Calculations on polar Pca2₁ HfO2 containing Be on 3.12% of cation sites together with compensating O-site vacancies on 1.56% of O sites (stress-free, one quasi-random Hf31BeO63 cell) with DFT-LDA (remark: not checked against measurements) yield a K_VRH of 221 GPa and a shear modulus (Voigt–Reuss–Hill average) of 110 GPa. With r2SCAN+rVV10, we obtain for polar Pca2₁ Hf0.5Zr0.5O2 containing Ga on 12.5% of cation sites together with compensating O-site vacancies on 3.12% of O sites (stress-free, one quasi-random Hf14Zr14Ga4O62 cell) (remark: not checked against measurements) a K_VRH of 192 GPa and a shear modulus (Voigt–Reuss–Hill average) of 86 GPa. Calculations on the P21/c monoclinic phase of Hf0.5Zr0.5O2 with Be dopants at 3.12% of cation sites and charge-neutralizing O vacancies at 1.56% of sites (stress-free, one quasi-random Zr16Hf15BeO63 cell) with r2SCAN+rVV10 (remark: not checked against measurements) yield a K_VRH of 184 GPa and a shear modulus (Voigt–Reuss–Hill average) of 93 GPa. With r2SCAN+rVV10, we obtain for monoclinic (P21/c) HfO2 with Sc on 3.12% of the cation sites and Nb on 3.12% of the cation sites (stress-free, one quasi-random Hf30ScNbO64 cell) (remark: not checked against measurements) a K_VRH of 190 GPa and a shear modulus (Voigt–Reuss–Hill average) of 103 GPa. With GGA-PBEsol, we obtain for polar o-phase ZrO2 (Pca2_1) doped with Sc on 6.25% of cation sites, with 1.56% of the O sites vacant for charge compensation and a further 3.12% vacant uncompensated (stress-free, one quasi-random Zr30Sc2O61 cell) (remark: not checked against measurements) a K_VRH of 197 GPa and a shear modulus (Voigt–Reuss–Hill average) of 93 GPa. Calculations on ZrO2 (polar orthorhombic, Pca2_1) co-doped with La on 3.12% and Al on 3.12% of cation sites, with charge-compensating vacancies on 1.56% of the O sublattice (stress-free, one quasi-random Zr30LaAlO63 cell) with r²SCAN (remark: not checked against measurements) yield a K_VRH of 186 GPa and a shear modulus (Voigt–Reuss–Hill average) of 99 GPa. With GGA-PBEsol, we obtain for polar orthorhombic ZrO2 (space group 29) with a cation-site Te fraction of 6.25% (stress-free, one quasi-random Zr30Te2O64 cell) (remark: not checked against measurements) a K_VRH of 200 GPa and a shear modulus (Voigt–Reuss–Hill average) of 99 GPa. With GGA-PBEsol, we obtain for polar Pca2₁ ZrO2 containing Pb on 3.12% of cation sites together with compensating O-site vacancies on 1.56% of O sites (stress-free, one quasi-random Zr31PbO63 cell) (remark: not checked against measurements) a K_VRH of 193 GPa and a shear modulus (Voigt–Reuss–Hill average) of 97 GPa. With r2SCAN+rVV10, we obtain for polar orthorhombic (Pca21) HfO2 with Lu on 6.25% of the cation sites and compensating vacancies on 1.56% of the O sites (stress-free, one quasi-random Hf30Lu2O63 cell) (remark: not checked against measurements) a K_VRH of 223 GPa and a shear modulus (Voigt–Reuss–Hill average) of 112 GPa. With HSE, we obtain for polar orthorhombic (Pca21) Hf0.5Zr0.5O2 with Al on 6.25% of the cation sites, Ga on 6.25% of the cation sites and compensating vacancies on 3.12% of the O sites (stress-free, one quasi-random Hf14Zr14Al2Ga2O62 cell) (remark: not checked against measurements; the polar phase is strongly distorted) a K_VRH of 178 GPa and a shear modulus (Voigt–Reuss–Hill average) of 79 GPa. With DFT-LDA, we obtain for Sc/H co-substituted polar orthorhombic HfO2, Sc at 3.12% of the cation sublattice and H at 1.56% of the anion sublattice (stress-free, one quasi-random Hf31ScO63H cell) (remark: not checked against measurements) a K_VRH of 236 GPa and a shear modulus (Voigt–Reuss–Hill average) of 118 GPa. With r²SCAN, we obtain for polar orthorhombic Hf0.5Zr0.5O2 with both Sn substitution (6.25% of cation sites) and uncompensated O-site vacancies (3.12% of O sites) (stress-free, one quasi-random Hf15Zr15Sn2O62 cell) (remark: not checked against measurements) a K_VRH of 187 GPa and a shear modulus (Voigt–Reuss–Hill average) of 99 GPa. With r2SCAN+rVV10, we obtain for polar o-HfO2 co-doped on the cation sublattice with Lu (12.5%) and Ta (12.5%) (stress-free, one quasi-random Hf24Lu4Ta4O64 cell) (remark: not checked against measurements) a K_VRH of 217 GPa and a shear modulus (Voigt–Reuss–Hill average) of 115 GPa. Calculations on polar orthorhombic (Pca21) HfO2 with Sn on 3.12% of the cation sites and uncompensated vacancies on 3.12% of the O sites (stress-free, one quasi-random Hf31SnO62 cell) with HSE (remark: not checked against measurements) yield a K_VRH of 205 GPa and a shear modulus (Voigt–Reuss–Hill average) of 109 GPa. Calculations on ZrO2 (polar orthorhombic, Pca2_1) co-doped with La on 6.25% and Ce on 3.12% of cation sites, with charge-compensating vacancies on 1.56% of the O sublattice (stress-free, one quasi-random Zr29La2CeO63 cell) with DFT-LDA (remark: not checked against measurements) yield a K_VRH of 213 GPa and a shear modulus (Voigt–Reuss–Hill average) of 94 GPa. With r2SCAN+rVV10, we obtain for tetragonal (P42/nmc) Hf0.25Zr0.75O2 with uncompensated vacancies on 3.12% of the O sites (stress-free, one quasi-random Zr24Hf8O62 cell) (remark: not checked against measurements) a K_VRH of 196 GPa and a shear modulus (Voigt–Reuss–Hill average) of 73 GPa. Calculations on Hf0.5Zr0.5O2 (polar orthorhombic, Pca2_1) co-doped with Gd on 6.25% and Ga on 6.25% of cation sites, with charge-compensating vacancies on 3.12% of the O sublattice (stress-free, one quasi-random Hf14Zr14Gd2Ga2O62 cell) with r2SCAN+rVV10 (remark: not checked against measurements) yield a K_VRH of 210 GPa and a shear modulus (Voigt–Reuss–Hill average) of 95 GPa. With r²SCAN, we obtain for polar orthorhombic (Pca21) ZrO2 with Sc on 3.12% of the cation sites and Cl on 1.56% of the anion sites (stress-free, one quasi-random Zr31ScO63Cl cell) (remark: not checked against measurements) a K_VRH of 194 GPa and a shear modulus (Voigt–Reuss–Hill average) of 103 GPa. Calculations on monoclinic (P21/c) HfO2 with Al on 3.12% of the cation sites and Nb on 3.12% of the cation sites (stress-free, one quasi-random Hf30AlNbO64 cell) with r2SCAN+rVV10 (remark: not checked against measurements) yield a K_VRH of 196 GPa and a shear modulus (Voigt–Reuss–Hill average) of 101 GPa. Calculations on polar Pca2₁ HfO2 containing Cd on 3.12% of cation sites together with compensating O-site vacancies on 1.56% of O sites (stress-free, one quasi-random Hf31CdO63 cell) with r²SCAN (remark: not checked against measurements) yield a K_VRH of 216 GPa and a shear modulus (Voigt–Reuss–Hill average) of 110 GPa. Calculations on tetragonal (P42/nmc) ZrO2 with La on 12.5% of the cation sites and Nb on 12.5% of the cation sites (stress-free, one quasi-random Zr24La4Nb4O64 cell) with r2SCAN+rVV10 (remark: not checked against measurements; the tetragonal cell is distorted, and is tetragonal only on average) yield a K_VRH of 188 GPa and a shear modulus (Voigt–Reuss–Hill average) of 55 GPa. Calculations on polar Pca2₁ ZrO2 containing Ni on 9.38% of cation sites together with compensating O-site vacancies on 4.69% of O sites (stress-free, one quasi-random Zr29Ni3O61 cell) with r²SCAN (remark: not checked against measurements) yield a K_VRH of 172 GPa and a shear modulus (Voigt–Reuss–Hill average) of 78 GPa. With GGA-PBEsol, we obtain for polar Pca2₁ ZrO2 containing Sc on 6.25% of cation sites together with compensating O-site vacancies on 1.56% of O sites (stress-free, one quasi-random Zr30Sc2O63 cell) (remark: not checked against measurements) a K_VRH of 205 GPa and a shear modulus (Voigt–Reuss–Hill average) of 97 GPa. With r²SCAN, we obtain for polar orthorhombic (Pca21) ZrO2 with Al on 3.12% of the cation sites, Ga on 3.12% of the cation sites and compensating vacancies on 1.56% of the O sites (stress-free, one quasi-random Zr30AlGaO63 cell) (remark: not checked against measurements) a K_VRH of 191 GPa and a shear modulus (Voigt–Reuss–Hill average) of 84 GPa. Calculations on polar orthorhombic (Pca21) HfO2 with N on 3.12% of the anion sites and F on 3.12% of the anion sites (stress-free, Hf32O60N2F2 cell) with r²SCAN (remark: not checked against measurements) yield a K_VRH of 223 GPa and a shear modulus (Voigt–Reuss–Hill average) of 116 GPa. Calculations on Hf0.5Zr0.5O2 (polar orthorhombic, Pca2_1) co-doped with Y on 6.25% and Ga on 6.25% of cation sites, with charge-compensating vacancies on 3.12% of the O sublattice (stress-free, one quasi-random Hf14Zr14Y2Ga2O62 cell) with GGA-PBEsol (remark: not checked against measurements) yield a K_VRH of 196 GPa and a shear modulus (Voigt–Reuss–Hill average) of 86 GPa. Calculations on polar Pca2₁ HfO2 containing Cr on 12.5% of cation sites together with compensating O-site vacancies on 3.12% of O sites (stress-free, one quasi-random Hf28Cr4O62 cell) with r²SCAN (remark: not checked against measurements) yield a K_VRH of 210 GPa and a shear modulus (Voigt–Reuss–Hill average) of 98 GPa. Calculations on polar orthorhombic Hf0.5Zr0.5O2 (space group 29) with a cation-site Sn fraction of 12.5% (stress-free, one quasi-random Hf14Zr14Sn4O64 cell) with r²SCAN (remark: not checked against measurements) yield a K_VRH of 160 GPa and a shear modulus (Voigt–Reuss–Hill average) of 101 GPa. With HSE, we obtain for polar orthorhombic (Pca21) Hf0.5Zr0.5O2 with N on 1.56% of the anion sites and F on 1.56% of the anion sites (stress-free, one quasi-random Hf16Zr16O62NF cell) (remark: not checked against measurements) a K_VRH of 216 GPa and a shear modulus (Voigt–Reuss–Hill average) of 113 GPa. Calculations on polar orthorhombic (Pca21) ZrO2 with Sb on 12.5% of the cation sites and compensating vacancies on 3.12% of the O sites (stress-free, one quasi-random Zr28Sb4O62 cell) with r²SCAN (remark: not checked against measurements; uncertain, as one strain is very soft) yield a K_VRH of 96 GPa and a shear modulus (Voigt–Reuss–Hill average) of 43 GPa. Calculations on polar orthorhombic Hf0.5Zr0.5O2 (space group 29) with a cation-site Ce fraction of 9.38% (stress-free, one quasi-random Zr15Hf14Ce3O64 cell) with r2SCAN+rVV10 (remark: not checked against measurements) yield a K_VRH of 216 GPa and a shear modulus (Voigt–Reuss–Hill average) of 106 GPa. With r2SCAN+rVV10, we obtain for polar orthorhombic (Pca21) Hf0.5Zr0.5O2 with Gd on 12.5% of the cation sites and Ta on 12.5% of the cation sites (stress-free, one quasi-random Hf12Zr12Gd4Ta4O64 cell) (remark: not checked against measurements) a K_VRH of 199 GPa and a shear modulus (Voigt–Reuss–Hill average) of 104 GPa.